Computed values

C13H13N4O7P (P-1, #2) was studied in r²SCAN+rVV10, where its energy above the convex hull equals 510 meV per atom, its E_coh per atom equals 4.75 eV/atom and its calculated density equals 1.68 g/cc. Cu4Y (I4/mmm, #139) was studied in r2SCAN meta-GGA, where its worst-axis ρ0λ equals 14.9 ×10⁻¹⁶ Ω m². CoGa4Sm (Cmcm, #63) was studied in r2SCAN meta-GGA, where its formation energy from the elements equals -0.49 eV/atom. RbUS3 (Pm-3m) was studied in r²SCAN+rVV10, where its average volume of rubidium atoms by Bader partitioning equals 27.7 Å3, its average volume of uranium atoms by Bader partitioning equals 18.2 Å3 and its average volume of sulfur atoms by Bader partitioning equals 31.2 Å3. GaNi2Te3 (P-3m1, #164) was studied in r²SCAN+rVV10, where its ħω_p (intraband, unscreened) equals 3.28 eV, its lowest unscreened intraband plasma energy over electric-field directions equals 2.56 eV, its energy of the lowest-lying plasmon equals 17.51 eV, its −Re(ε)/Im(ε) at a wavelength of 633 nm equals 0.39, its solar absorptance of an opaque sample equals 38 % and its daylight transmittance of a 10 nm film equals 24 %. Within r²SCAN+U shifted to the HSE06 gap, Br6GaRbU (P-31c, #163) is found to have an ordinary refractive index at 589 nm of 1.89 and a refractive index for 589 nm light polarised parallel to the c-axis of 1.80. Ga3PdPt4Sr2 (P-4m2, #115) was studied in r2SCAN meta-GGA, where its 4d-projected electron count per Pd site in the occupied bands equals 9.4, its occupied Pd 4d band centre relative to EF equals -2.71 eV, its 5d-projected electron count per Pt site in the occupied bands equals 9.1, its occupied Pt 5d band centre relative to EF equals -3.49 eV, its 4s-projected electron count per Ga site in the occupied bands equals 1.4 and its occupied Ga 4s band centre relative to EF equals -6.82 eV. Within r2SCAN meta-GGA, IrLaSi2 (Cmcm, #63) is found to have an ε2 at 3 eV excluding the intraband (Drude) term of 11 and an ε2 at 5 eV excluding the intraband (Drude) term of 9.4. Within r2SCAN meta-GGA, P3TeY4 (P63/mmc, #194) is found to have an average volume of yttrium atoms by Bader partitioning of 15.5 Å3, an average volume of phosphorus atoms by Bader partitioning of 31.3 Å3 and an average volume of tellurium atoms by Bader partitioning of 39.5 Å3. Mn4O12Sr3 (P-3m1, #164) was studied in r²SCAN+U, where its calculated band gap of the insulating spin channel equals 2.66 eV. Within r2SCAN meta-GGA, Sc2Rh3Pt3 (Pmmm) is found to have a N(EF) with SOC of 0.72 per eV per atom and a spin-orbit-corrected cohesive energy E_coh of 5.80 eV/atom. Within r2SCAN meta-GGA, PdIrO4 (P2/m) is found to have a 4d-projected electron count per Pd site in the occupied bands of 8.0, an occupied Pd 4d band centre relative to EF of -4.26 eV, a 5d-projected electron count per Ir site in the occupied bands of 6.5, an occupied Ir 5d band centre relative to EF of -4.13 eV, a 2p-projected electron count per O site in the occupied bands of 4.8 and an occupied O 2p band centre relative to EF of -4.84 eV. CrF7La (P21/c, #14) was studied in r²SCAN+U, where its B/G equals 1.70, its longitudinal sound velocity equals 4.25 km s⁻¹, its S-wave velocity VS equals 2.44 km s⁻¹, its vm equals 2.71 km s⁻¹, its θ_Debye equals 327 K and its κ_min equals 0.83 W/m-K. DyAu2Si2 (I4/mmm) was studied in r2SCAN meta-GGA, where its shortest Si–Si distance equals 2.29 Å, its minimum Au–Si interatomic distance equals 2.54 Å and its minimum Dy–Si interatomic distance equals 3.21 Å. Within r2SCAN meta-GGA, HgMgTh (P-62m, #189) is found to have a −Re(ε)/Im(ε) at a wavelength of 633 nm of 0.58, a solar absorptance of an opaque sample of 36 %, a daylight transmittance of a 10 nm film of 22 %, a hyperbolic spectral bandwidth Δ(ħω) of 0.00 eV and an avg. Im ε_inter for λ from 800 to 2500 nm of 51. Within r2SCAN meta-GGA, PrRu2Si2 (I4/mmm) (remark: metallic, and in good metals electrons carry most of the heat) is found to have an electronic heat conductivity λe at room temperature by the Wiedemann–Franz–Lorenz law of 51 W/m-K, a B/G of 1.58, a longitudinal sound velocity of 5.76 km s⁻¹, a S-wave velocity VS of 3.38 km s⁻¹, a vm of 3.74 km s⁻¹, a θ_Debye of 429 K and a κ_min of 1.0 W/m-K.